r2SCAN+rVV10 predicts that Sn(NMe2)4 adsorbed on bare wurtzite ZnO(10-10) (molecular adsorption, coverage 0.75 nm⁻²) has an adsorbate net charge from Bader analysis of 0.13 e and a vacuum-level change caused by the adsorbate of -0.70 eV.

rev-vdW-DF2//r2SCAN+rVV10 gives the etch reaction SnF4(s) + en(g) → SnF4(en)(g) (en = ethylenediamine) of SnF4(s) (I4/mmm) (remark: only r2SCAN+rVV10 has a lab check's verdict) an overall reaction energy, normalized per atom removed of -0.71 eV.

HSE06 gives Sn_Ga-H complex near the a-HfO2/a-InGaZnO4 interface (2.4 Å into the a-InGaZnO4 from interface 2) (remark: one site in one model; shallow levels aren't counted) an only stable charge state within the gap of amorphous InGaZnO4 of 2 e.

HSE06 ΔSCF predicts that an O atom (bonded to 2 Si at 1.61 to 1.66 Å with an angle of 122°; 4.2 Å from the defect's centre; 1.6 Å into the amorphous SiO2 from the interface) at an O vacancy (charge +2; 0.4 Å into the orthorhombic Hf0.5Zr0.5O2 from the interface) in a stack of (100)-oriented orthorhombic Hf0.5Zr0.5O2 on amorphous SiO2 (remark: atoms' shifts narrowly missed their lab check; one small model of the interface; the alloy is an ordered stand-in) has an O 1s binding energy shift with respect to the same atom without the defect of 2.67 eV.

r2SCAN on HSE06 geometries predicts that Co at an interstitial site in alpha-Al2O3 (charge +2, spin 3/2, about Ci symmetry, nucleus: Al with 6 O at 1.81 to 2.08 Å, 2.84 Å from the atom with the most spin, mean of 2 alike) (remark: the isotropic part lacks core polarization) has an a_iso(²⁷Al) of 0.88 MHz and an axial part b of the aluminum-27 hyperfine interaction (A∥ = A_iso + 2b) of 0.83 MHz.

PBEsol (partly with r2SCAN force constants) + T-matrix and Boltzmann transport predicts that Co at an interstitial site in c-Si (charge state +1, 2 unpaired electrons, free-carrier scattering neglected, defect concentration 1 × 10²⁰ cm⁻³) (remark: the same calculation in r2SCAN missed its lab check on dopants that give free carriers; leaves out scattering by the defect's spin or reorientation; sensitive to a small gap between the defect's levels) has a lattice thermal conductivity at 300 K with a boundary scattering length of 20 nm of 12.0 W/(m K), a lattice thermal conductivity at 300 K with a boundary scattering length of 100 nm of 22.4 W/(m K) and a lattice thermal conductivity at 300 K with a boundary scattering length of 1000 nm of 36.2 W/(m K).

ωB97M-V//r2SCAN+rVV10 predicts that CoCp(CO)2 adsorbed on GaN(0001), with NH2 on three in four of the top Ga atoms and NH3 on the rest (molecular adsorption, coverage 0.95 nm⁻²) (remark: not checked against measurements; the slab has an unscreened polarization field) has an E_slab+ads − E_slab − E_ads,free of -0.64 eV.

PBEsol on r2SCAN geometries gives substitutional Be on the Ta site in amorphous Ir45Ta55 (unweighted average over sites) (remark: not checked against measurements; a learned potential made the glass; only 2 sites gave a value) a substitutional formation energy referenced to bulk Be and bulk Ta of 0.09 eV.

r2SCAN molecular dynamics gives one impact of a neutral 50 eV Kr atom on fluorinated monoclinic HfO2(-111), with 18.3 F per nm² (incident along the normal, aimed at a point 0.1 Å from the highest Hf atom, on a line that passes 0.54 Å from F 1.8 Å above the top and 0.10 Å from Hf at the top, slab at 0 K, depths below the host's highest atom, negative above it) (remark: one trajectory, not a mean) a projectile depth d(t = 43.8 fs) of -1.55 Å, a projectile depth d(t = 55 fs) of -1.46 Å, a projectile depth d(t = 102.1 fs) of -2.40 Å, a projectile depth d(t = 125.1 fs) of -2.97 Å, a projectile depth d(t = 144.7 fs) of -3.49 Å and a projectile depth d(t = 186 fs) of -4.63 Å.

r2SCAN+rVV10 gives one silicon atom adsorbed on a 1T-phase PtSe2 monolayer (remark: the program warned about an electronic state) a nearest-neighbor Se distance at the saddle point of the minimum-barrier hop of 2.45 Å, a perpendicular height at the transition state for the most favourable hop, referenced to the clean surface's highest atom of 1.71 Å, a Bader charge at the saddle point of the lowest-barrier hop of 0.68 e and a magnitude of the adatom's Hirshfeld magnetic moment (spin only) at the easiest hop's transition state of 0.22 Bohr magnetons.

HSE06 on r2SCAN geometries predicts that a Zn atom (neighbours O at 1.87, 2.00 and 2.01 Å; nearest metal In at 2.86 Å; 2.04 Å from the defect) at an O vacancy with one H 3.3 Å away (charge 0; as H on metal; the missing O was bonded to 4 Zn; the metals nearest to the vacant site are In at 1.8 Å, Zn at 2.0 Å, Zn at 2.1 Å, In at 2.5 Å and Zn at 3.4 Å) in amorphous In-Zn oxide (In:Zn = 1:5) (remark: a learned potential made the glass; it may ionize in a larger cell; this form is never the stable one in HSE06) has an atomic s spin population ρs in the PAW sphere of 0.047 electrons, a p-orbital spin population in the atom's PAW sphere of 0.045 electrons and a nd↑ − nd↓ in the atom's PAW sphere of 0.006 electrons.

PBE0-D3(BJ)/SMD//B3LYP-D4 gives Si–O bond scission by H3PO4(aq) at Si(OH)2-O in the Si(OH)2O(SiH2O) ring model of strained SiO2 (3 additional explicit water molecules, 1 M etchant, associative mechanism) (remark: this method missed its lab check) a Gibbs energy of the addition intermediate at 25 °C measured from the isolated reactants of -9.8 kJ/mol.